Simulation summary

SiGe (Pmma)
functional: mBEEF
average volume per atom: 21.1 A^3/atom

BaAgNiAl5 (C2/m), -0.75% uniaxial strain along [010]
functional: DFT-PBEsol
average volume per atom: 19.0 A^3/atom